## Cd₂SnGeN₄ (#31)
r2SCAN results
rigidity modulus: 59 GPa
Young's modulus: 156 GPa